Simulation summary

r2SCAN predicts that orthorhombic Ni2KTeSe [Cmcm] has an average distance from Se to its 4 nearest neighbors of 2.361 angstrom.

HSE06 predicts that triclinic Ga4Ag4Se3S5 [P1] has an average distance from Se to its 4 nearest neighbors of 2.540 angstrom.